First-principles data

formula; space group; case; theory; remark; substitution energy [eV]
hexagonal SnLaMg; P63/mmc, hexagonal; bismuth atom occupying a tin lattice site (BiSn), site fraction 1/12; PBEsol; -; 0.02
trigonal Sn2ZrSe6; P-3m1, trigonal; chlorine atom occupying a selenium lattice site (ClSe) (site 3 of 3), site fraction 1/24; PET-OMat-S+D3(BJ) (machine-learned potential); -; -1.05
mitrofanovite Pt3Te4; R-3m, rhombohedral; scandium atom occupying a platinum lattice site (ScPt) (next to 3 Pt and 3 Te), site fraction 1/12; HSE06; -; -0.93
monoclinic ordered GeS0.25Te0.75; Cm, monoclinic; phosphorus atom occupying a tellurium lattice site (PTe) (site 1 of 4), site fraction 1/12; MACE-MPA-0 (machine-learned potential); -; 0.64
orthorhombic GaNb3C; Cmcm, orthorhombic; titanium atom occupying a niobium lattice site (TiNb) (14-fold site), site fraction 1/18; r²SCAN; -; -0.35
monoclinic RbGeF2Cl; P21/m, monoclinic; oxygen atom occupying a chlorine lattice site (OCl), site fraction 1/6; BEEF-vdW; doubtful: it includes the strain energy of another functional's geometry; 0.59
AlZr3C2 MAX phase; -; gold atom occupying a zirconium lattice site (AuZr) (6-fold site), site fraction 1/24; HSE06; -; 7.19
trigonal NbTaN; P-3m1, trigonal; zirconium atom occupying a niobium lattice site (ZrNb), site fraction 1/8; LDA; doubtful: it includes the strain energy of another functional's geometry; -0.72
tetragonal Cd4AsSe2I; I-42m, tetragonal; antimony atom occupying a selenium lattice site (SbSe), site fraction 1/8; r²SCAN; -; 2.20
spinel trigermanium tetranitride; -; beryllium atom occupying a germanium lattice site (BeGe) (6-fold site), site fraction 1/12; r2SCAN+rVV10; doubtful: it includes the strain energy of another functional's geometry; 1.06
SrAgCu; I-4m2; Pd substituting for Cu, 1 in 10; r²SCAN; -; -0.94
triclinic Ni5Nb3Sb5; P1, triclinic; titanium atom occupying a niobium lattice site (TiNb) (site 1 of 2), site fraction 1/6; HSE06; -; -0.25
tetragonal BiSc8Sb5; I-4, tetragonal; arsenic atom occupying an antimony lattice site (AsSb) (site 1 of 2), site fraction 1/10; TM; doubtful: it includes the strain energy of another functional's geometry; -0.55
β-W-type InNb3; -; iron atom occupying a niobium lattice site (FeNb), site fraction 1/24; MACE-MPA-0 (machine-learned potential); -; 0.60
tetragonal W3Ta; P4/mmm, tetragonal; zirconium atom occupying a tantalum lattice site (ZrTa), site fraction 1/8; HSE06; -; 1.07
triclinic ordered BaSe1.5S0.5; P1, triclinic; bismuth atom occupying a selenium lattice site (BiSe) (site 2 of 3), site fraction 1/18; HSE06; doubtful: the cells may differ in a second way, such as a distortion that only some of them made, so their differences needn't come from the stated change; 2.33
monoclinic diarsenic triselenide; C2/m, monoclinic; iridium atom occupying an arsenic lattice site (IrAs) (3-fold site), site fraction 1/12; HSE06; doubtful: it includes the strain energy of another functional's geometry; 0.15
cubic strontium titanium trioxide; Pm-3m, cubic; yttrium atom occupying a titanium lattice site (YTi), site fraction 1/8; r²SCAN; -; 3.61
Pt6AuGa; P4/mmm; Hg substituting for Au, 1 in 4; r²SCAN; -; -0.12
D019 Ir3Mo; -; rhodium atom occupying a molybdenum lattice site (RhMo), site fraction 1/6; PBEsol; -; 1.72
rhombohedral TiLi2TeO6; R3, rhombohedral; zinc atom occupying a lithium lattice site (ZnLi) (3-fold site), site fraction 1/8; SevenNet-l3i5+D3(BJ) (machine-learned potential); -; 1.70
orthorhombic ordered TaNiGe0.5Si0.5; Pmc21, orthorhombic; arsenic atom occupying a silicon lattice site (AsSi), site fraction 1/4; PBEsol; -; 0.68
C11b AlCr2; -; copper atom occupying a chromium lattice site (CuCr), site fraction 1/18; OFR2; doubtful: it includes the strain energy of another functional's geometry; 0.43
monoclinic zirconium trialuminide; C2/m, monoclinic; hafnium atom occupying a zirconium lattice site (HfZr), site fraction 1/8; r²SCAN; -; 0.38
NiAgCu2Al6; P3m1; Mn substituting for Ni, 1 in 4; r2SCAN+rVV10; doubtful: it includes the strain energy of another functional's geometry; 0.90
hexagonal Ni12Ca2P7; P-6, hexagonal; strontium atom occupying a calcium lattice site (SrCa) (15-fold site), site fraction 1/4; MS-B86bl; doubtful: it includes the strain energy of another functional's geometry; 0.78
tetragonal ZnBeSi2P4; I-4, tetragonal; indium atom occupying a zinc lattice site (InZn), site fraction 1/5; PBEsol; -; 1.33
monoclinic Nb2TaN3; P21/m, monoclinic; hydrogen atom occupying a nitrogen lattice site (HN) (next to 2 Nb and 4 Ta), site fraction 1/12; r²SCAN; -; 3.60
tetragonal Cu2Sr5O8; I4/mmm, tetragonal; calcium atom occupying a strontium lattice site (CaSr) (site 2 of 2), site fraction 1/15; PBEsol; -; -0.22
2H-tantalum disulphide; -; lead atom occupying a tantalum lattice site (PbTa), site fraction 1/8; TM; doubtful: it includes the strain energy of another functional's geometry; 5.21
monoclinic ordered ZnS0.5Te0.5; Cm, monoclinic; selenium atom occupying a tellurium lattice site (SeTe) (site 2 of 3), site fraction 1/9; SG4; doubtful: it includes the strain energy of another functional's geometry; -0.77
Cd2ZnWO6; P21/c; In substituting for Zn, 1 in 4; WC; doubtful: it includes the strain energy of another functional's geometry; 0.84